DFT results

formula & space group & system & functional & result \\
\hline
tetragonal Li-Ti-Ga compound LiTiGa6 & P4/mmm, No. 123 & spin-orbit: if heavy & phonons alone in r2SCAN, at 300 K & phonon-limited electrical resistivity at 300 K (r2SCAN, including any spin-orbit correction) 25.26 μΩ·cm; electron mean free path λ at 300 K (r2SCAN, with any SOC correction) 5.6 nm \\
rhombohedral scandium hafnium nitride (ScHfN2) & R-3m, No. 166 & spin-orbit: if heavy & the Boltzmann equation for a metal (on r2SCAN's electron-phonon coupling, with PBEsol's spin-orbit correction) & phonon-limited electrical resistivity at 300 K (r2SCAN, including any spin-orbit correction) 11.17 μΩ·cm; lowest principal value of ρ_e-ph at 300 K from r2SCAN with any correction for spin-orbit interaction 11.06 μΩ·cm; resistivity anisotropy ρ_max/ρ_min (r2SCAN, with any spin-orbit correction) 1.01; electron mean free path λ at 300 K (r2SCAN, with any SOC correction) 9.7 nm; Drude relaxation time at 300 K 9.65 fs; r2SCAN resistivity of a square wire of width 8 nm at 300 K, including any spin-orbit correction 25.1 μΩ·cm \\
BaRh2Ga2 & I4/mmm & spin-orbit: if heavy & phonons alone in r2SCAN, at 300 K & phonon-limited electrical resistivity at 300 K (r2SCAN, including any spin-orbit correction) 23.20 μΩ·cm; electron mean free path λ at 300 K (r2SCAN, with any SOC correction) 6.2 nm \\
cubic Zr-Rh-Cu compound ZrRh2Cu & Fm-3m, No. 225 & spin-orbit: if heavy & phonons alone in r2SCAN, at 300 K & phonon-limited electrical resistivity at 300 K (r2SCAN, including any spin-orbit correction) 36.52 μΩ·cm; electron mean free path λ at 300 K (r2SCAN, with any SOC correction) 3.6 nm \\
trigonal Ag-Al compound Ag8Al & P-31m, No. 162 & spin-orbit: if heavy & phonons alone in r2SCAN, at 300 K & phonon-limited electrical resistivity at 300 K (r2SCAN, including any spin-orbit correction) 4.41 μΩ·cm; electron mean free path at 300 K 24.1 nm \\
cubic Nb-Ni-Ag compound NbNi4Ag & F-43m, No. 216 & spin-orbit: if heavy & phonons alone in r2SCAN, at 300 K & phonon-limited electrical resistivity at 300 K (r2SCAN, including any spin-orbit correction) 32.77 μΩ·cm; electron mean free path λ at 300 K (r2SCAN, with any SOC correction) 8.3 nm \\
hexagonal bismuth scandium telluride (BiSc4Te3) & P-6m2, No. 187 & spin-orbit: if heavy & the Boltzmann equation for a metal (on r2SCAN's electron-phonon coupling, with PBEsol's spin-orbit correction) & phonon-limited electrical resistivity at 300 K (r2SCAN, including any spin-orbit correction) 38.63 μΩ·cm; lowest principal value of ρ_e-ph at 300 K from r2SCAN with any correction for spin-orbit interaction 31.14 μΩ·cm; resistivity anisotropy ρ_max/ρ_min (r2SCAN, with any spin-orbit correction) 1.41; electron mean free path λ at 300 K (r2SCAN, with any SOC correction) 6.8 nm; Drude relaxation time at 300 K 16.5 fs; r2SCAN resistivity of a square wire of width 8 nm at 300 K, including any spin-orbit correction 51.4 μΩ·cm \\
Hf3ZnN & Cmcm & spin-orbit: if heavy & the Boltzmann equation for a metal (on r2SCAN's electron-phonon coupling, with PBEsol's spin-orbit correction) & phonon-limited electrical resistivity at 300 K (r2SCAN, including any spin-orbit correction) 44.17 μΩ·cm; phonon-limited resistivity along the most conductive direction at 300 K 24.03 μΩ·cm; ρ_max/ρ_min over crystal directions 3.55; electron mean free path λ at 300 K (r2SCAN, with any SOC correction) 3.4 nm; Drude momentum relaxation time of electrons at 300 K in r2SCAN, with any spin-orbit coupling correction included 7.5 fs; r2SCAN resistivity of a square wire of width 8 nm at 300 K, including any spin-orbit correction 29.5 μΩ·cm \\
cubic Na-Rh-Ga compound Na3Rh4Ga4 & I-43m, No. 217 & spin-orbit: if heavy & phonons alone in r2SCAN, at 300 K & phonon-limited electrical resistivity at 300 K (r2SCAN, including any spin-orbit correction) 73.54 μΩ·cm; electron mean free path λ at 300 K (r2SCAN, with any SOC correction) 3.7 nm \\
trigonal zirconium nitride (Zr4N) & P-3m1, No. 164 & spin-orbit: if heavy & phonons alone in r2SCAN, at 300 K & phonon-limited electrical resistivity at 300 K (r2SCAN, including any spin-orbit correction) 74.70 μΩ·cm; electron mean free path λ at 300 K (r2SCAN, with any SOC correction) 2.0 nm \\
Zr2Zn & I4/mcm & spin-orbit: if heavy & phonons alone in r2SCAN, at 300 K & phonon-limited electrical resistivity at 300 K (r2SCAN, including any spin-orbit correction) 72.58 μΩ·cm; electron mean free path λ at 300 K (r2SCAN, with any SOC correction) 3.1 nm \\
orthorhombic titanium gallium carbide (Ti3GaC) & Cmcm, No. 63 & spin-orbit: if heavy & phonons alone in r2SCAN, at 300 K & phonon-limited electrical resistivity at 300 K (r2SCAN, including any spin-orbit correction) 29.87 μΩ·cm; electron mean free path λ at 300 K (r2SCAN, with any SOC correction) 4.3 nm \\